BeCu2Br4 in I-42m, (100) surface, 14.0 Å film by LDA (remark: doubtful: it includes the strain energy of another functional's geometry) -> specific surface energy 0.21 J/m2
ZrWMoN2 in Cc, neutral Zr vacancy, 30-atom cell by r2SCAN -> average outward displacement of the defect's nearest neighbors -0.002 Å, maximum host-atom displacement 0.112 Å
TaPt2Se5Te in Cm, Sb atom occupying a Te lattice site, 1 out of 6 by rev-vdW-DF2 (remark: doubtful: the cells may differ in a second way, such as a distortion that only some of them made, so their differences needn't come from the stated change) -> DOS near EF (about ±0.4 eV) 0.252 states/eV per atom
La3Ta2N6 in I4/mmm, (101) surface, 4.0 Å film by HSE06 -> vacuum work function 2.48 eV
Ti2NbPd8 in P-1 by r2SCAN -> lattice parameter a 3.961 Å, b lattice parameter 6.387 Å, unit-cell edge length c 7.265 Å
Ra2TeH2 (101) surface in I4/mmm, 12.7 Å thick film by r2SCAN -> specific surface energy 0.49 J/m2
BiAsSe3 in R3m by vdW-DF-C09 -> V/N 25.8 Å3/atom
La2PtSe in P63/mmc, (11-20) surface, 10.3 Å film by r2SCAN -> specific surface energy 0.94 J/m2
NbIr4Al5 (101) surface in P4/mmm, 8.7 Å thick film by HSE06 -> vacuum work function 4.12 eV
Bi2SOTe in I-4m2 by PBEsol -> V/N 23.3 Å3/atom
Sc2SbSe in Pmmn by PBEsol -> bulk modulus 77 GPa
ordered CdS0.875Se0.125 in Pmm2, neutral Cd vacancy (site 5 of 6), pure-element reservoirs, 32-atom supercell by optB88-vdW (remark: doubtful: it includes the strain energy of another functional's geometry) -> formation enthalpy 3.40 eV
ZrIn2Ga in I4/mmm, (100) surface, 6.1 Å film by PBEsol -> specific surface energy 1.39 J/m2
Ca3Au4Zn2In2 in P-3m1 by r2SCAN+SOC -> DOS near EF (about ±0.4 eV) 0.465 states/eV per atom
ScTiAl6 in P4/mmm, neutral Al on the Ti site, 64-atom host supercell by r2SCAN -> DOS near EF (about ±0.4 eV) 0.387 states/eV per atom
Rb2NiBr5 (100) surface in I4mm, 14.9 Å thick film by MACE-MPA-0 (machine-learned potential) -> specific surface energy 0.08 J/m2
SnGeO3 in P21/c, nanosheet, 1L by r2SCAN -> IP 6.13 eV
ordered Ge1.5Sn1.5Pb in C2 by SevenNet-l3i5 (machine-learned potential) -> θD^el 116.3 K
Al2InAs3 in Cmc21 by r2SCAN -> hole effective mass (harmonic mean over directions) 0.265 mₑ, VRH shear modulus G 38.18 GPa, aggregate Young's modulus Y (VRH) 96.83 GPa, energy of mixing ΔE_mix (reference states: InAs and AlAs, both in space group P63mc) -0.822 meV/atom, VRH Poisson's ratio 0.268, HV (empirical estimate) 5.765 GPa
CrFe2Rh (100) surface in I4/mmm, 3.6 Å thick film by PBEsol -> calculated band gap Eg 0.00 eV
Ni (nickel) in Fm-3m, Hf on a lattice site, 1 out of 27 by LDA (remark: doubtful: it includes the strain energy of another functional's geometry) -> substitution energy E_sub -1.46 eV
Rb5CuSb2 in R-3m by PBEsol -> hole effective mass (harmonic mean over directions) 1.083 mₑ, VRH shear modulus G 5.15 GPa, aggregate Young's modulus Y (VRH) 13.88 GPa, C11 28.42 GPa, C12 12.40 GPa, C13 4.05 GPa
monoclinic NaOH in P21/m, neutral H vacancy, 24-atom cell by PBEsol0 -> calculated HOMO-LUMO energy gap ΔEHL 3.589 eV, total spin magnetic moment of the cell 1 Bohr magnetons, maximum site-projected spin moment 0.733 Bohr magnetons
Nb4CoIr3Pb4 in P-43m by LDA (VWN) (remark: doubtful: it includes the strain energy of another functional's geometry) -> energy of mixing ΔE_mix (reference states: NbIrPb and NbCoPb, both in space group F-43m) 9.681 meV/atom
RuRh2Al3 in P4/mmm, Zn atom occupying an Al lattice site (8-fold site), 1 out of 12 by r2SCAN -> substitution energy E_sub 1.37 eV
SrInAlGe2 in P3m1 by PBEsol -> C33 82.83 GPa, C44 25.17 GPa, VRH Poisson's ratio 0.261, polycrystalline longitudinal sound velocity 4.251 km s⁻¹, transverse sound velocity vt of the polycrystalline aggregate 2.418 km s⁻¹, θD^el 275.9 K
Na2Ba2UO2S4 in P-1, neutral interstitial Ba, 44-atom host supercell by DD-r2SCANH (remark: doubtful) -> calculated width of the largest electronic gap close to EF 2.245 eV
Sc4RuZnGa2 in R-3m by r2SCAN+SOC -> DOS near EF (about ±0.2 eV) 0.441 states/eV per atom
Nb3Al2C in P4132, Zn atom occupying an Al lattice site, 1 out of 8 by PBEsol -> substitution energy E_sub 0.29 eV
YbAu2Si2 (100) surface in I4/mmm, 4.3 Å thick film by HSE06 (remark: doubtful) -> DOS near EF (about ±0.2 eV) 0.488 states/eV per atom
LaRuIn5 in P4/mmm, neutral La vacancy, pure-element reservoirs, 28-atom supercell by PET-OMat-S (machine-learned potential) -> formation enthalpy 2.89 eV
RuGa2 in Fddd, Co substituting for Ru, 1 in 16 by r2SCAN -> lattice parameter a 4.721 Å, b lattice parameter 8.179 Å, unit-cell edge length c 8.674 Å, avg. dopant–NN distance (10 neighbors) 2.639 Å, relative variation of the volume per atom -0.291 %